Simulation summary

Calculations on the (210) surface of Nb6GeSb [Pm-3] with r²SCAN yield a specific surface energy of 2.1 J/m². Calculations on Al2GeMn2 (11-2) [C2/m] with r²SCAN yield a specific surface energy of 1.4 J/m². Calculations on the (10-11) surface of Mo2Ni3Si [P63/mmc] with r²SCAN yield a specific surface energy of 2.9 J/m². Calculations on ordered In1.75Ga0.25Se5 (100) [Cm] with r²SCAN+rVV10 yield a specific surface energy of 0.2 J/m². With r²SCAN, we obtain for Ni7PtSi8 (100) [P-1] (ISPIN = 1) a specific surface energy of 1.8 J/m². Calculations on LaOSn (150) [Cmcm] with r²SCAN (remark: perhaps lowered by a distortion) yield a specific surface energy of 0.6 J/m². With r²SCAN, we obtain for the (111) surface of ScB4 [P4/mbm] a specific surface energy of 1.8 J/m². Calculations on BaCuTe2 (111) [P4/nmm] with r²SCAN yield a specific surface energy of 0.3 J/m². With r²SCAN+rVV10, we obtain for ordered GeTe0.5Se0.5 (10-2) [Pm] a specific surface energy of 0.3 J/m². With r²SCAN+rVV10, we obtain for GeLaO6Sb (10-11) [P312] a specific surface energy of 1.3 J/m². Calculations on the (110) surface of MnO2 [I4/m] with r²SCAN yield a specific surface energy of 0.9 J/m². Calculations on L12 AgPt3 (211) with r²SCAN+rVV10 yield a specific surface energy of 2.1 J/m². Calculations on Cd8Hg3TcTe12 (011) [P1] with r²SCAN+rVV10 (remark: perhaps lowered by a distortion) yield a specific surface energy of 0.5 J/m². Calculations on the (11-20) surface of Y6FeBi2 [P-62m] with r²SCAN yield a specific surface energy of 0.9 J/m². Calculations on MnO6Si2Zn (010) [P21/c] with r²SCAN+U yield a specific surface energy of 0.9 J/m². With r²SCAN+rVV10, we obtain for Ag2HgSe2SiTe2 (20-1) [C2] (remark: perhaps lowered by a distortion) a specific surface energy of 0.4 J/m². With r²SCAN, we obtain for AuFe8Se15 (210) [P1] a specific surface energy of 0.4 J/m². Calculations on GaIr2La2 (131) [Cmce] with r²SCAN yield a specific surface energy of 1.0 J/m². With r²SCAN, we obtain for the (10-1) surface of Ag8Zn3NiSc4F28 [P-1] a specific surface energy of 0.5 J/m². Calculations on Cr2O8Zr (0001) [P-3m1] (ISPIN = 1) with r²SCAN yield a specific surface energy of 0.1 J/m². Calculations on Ga4O9Sr3 (100) [P-1] with r²SCAN yield a specific surface energy of 0.7 J/m². With r²SCAN, we obtain for Hf3N (11-23) [R-3c] a specific surface energy of 2.1 J/m². With r²SCAN, we obtain for Al15BiCu16S16Se16 (100) [C2] (remark: perhaps lowered by a distortion) a specific surface energy of 1.1 J/m². Calculations on the (310) surface of ZrSiO4 [I41/amd] with r²SCAN+rVV10 yield a specific surface energy of 1.5 J/m². Calculations on AsBiPb2Te2 (131) [C2/c] with r²SCAN+rVV10 yield a specific surface energy of 0.4 J/m². With r²SCAN, we obtain for the (302) surface of BaDy2O4 [Pnma] a specific surface energy of 1.1 J/m². Calculations on the (116) surface of D023 MnPd3 [I4/mmm] with r²SCAN yield a specific surface energy of 1.7 J/m². With r²SCAN, we obtain for B24MgTi11 (10-11) [R-3m] a specific surface energy of 3.2 J/m². Calculations on NOZr6 (11-23) [R32] with r²SCAN yield a specific surface energy of 1.9 J/m². With r²SCAN+rVV10, we obtain for LiSe3Sn2 (105) [Immm] a specific surface energy of 0.4 J/m². Calculations on LiNa3O5W (110) [P-1] with r²SCAN yield a specific surface energy of 0.5 J/m². Calculations on NaPd6Si4 (30-31) [P-6m2] with r²SCAN yield a specific surface energy of 1.2 J/m².